Simulation summary

tetragonal Al₄InAuY (space group P4/mmm, no. 123); MS-B86bl; formation energy: -0.36 eV/atom
HfMoN (space group P4/nmm); r²SCAN; formation energy: -1.28 eV/atom